Simulation summary

Compound	Space group	Functional	Result
TlRb<sub>2</sub>I<sub>2</sub>Br	#164	DFT (r2SCAN)	ρ 5.02 g/cm³; decomposition energy (negative if stable) 39 meV/atom; crystal binding energy relative to isolated atoms 2.69 eV/atom
holmium tantalum carbide (HoTa4C5)	I4/m, no. 87	PBEsol, quasi-harmonic to first order	PBEsol coefficient of linear thermal expansion (CLTE) at 300 K, averaged over the three axes 6.2 ×10⁻⁶ K⁻¹; average α<sub>L</sub> (PBEsol, 300–1000 K) 7.2 ×10⁻⁶ K⁻¹; thermodynamic Gruneisen parameter γ<sub>th</sub> from PBEsol at T = 300 K 1.98
InRhTh	#189	DFT (PBEsol)	ρ 11.36 g/cm³; density of states at the Fermi energy 0.74 per eV per atom
CaMgCdN2	P3m1	DD-RSH-CAM with spin-orbit coupling	calculated VBM–CBM gap 1.43 eV
Al<sub>2</sub>MgSi<sub>2</sub>	#164	phonons alone in r2SCAN, at 300 K	electron λ<sub>mfp</sub> (300 K, r2SCAN) 12.0 nm
α-ZrNCl	#59	rev-vdW-DF2	ρ 3.93 g/cm³; decomposition energy (negative if stable) 56 meV/atom
AcPo	#225	r2SCAN+rVV10	E<sub>f</sub> -1.42 eV/atom
Re<sub>4</sub>LaGe<sub>2</sub>	#136	DFT (r2SCAN)	E<sub>f</sub> -0.18 eV/atom
KAsS<sub>2</sub>	#15	hybrid DFT (HSE06)	calculated VBM–CBM gap 2.52 eV
KCO<sub>5</sub>N	#1	DFT (r2SCAN)	ρ 1.86 g/cm³; decomposition energy (negative if stable) 27 meV/atom; crystal binding energy relative to isolated atoms 4.58 eV/atom
LiZnAl3As4	P63mc	HSE06+D3	volume 20.1 A^3/atom
Cd<sub>2</sub>Pt<sub>4</sub>Si	#123	DFT (r2SCAN)	r2SCAN resistivity of a square wire of width 8 nm at 300 K 14.2 micro-ohm cm
RbBF<sub>4</sub>	#141	hybrid DFT (HSE06)	calculated VBM–CBM gap 10.23 eV
AcRu2As2	I4/mmm	isotropic Eliashberg theory in PBEsol	superconducting transition temperature from isotropic Eliashberg theory 3.2 K
CsBr<sub>2</sub>F	#129	r2SCAN+rVV10	magnetization M 0.00 μB/atom
In<sub>2</sub>HgS<sub>4</sub>	#82	DFT (r2SCAN)	electronic contribution to the dielectric constant from r2SCAN 6.07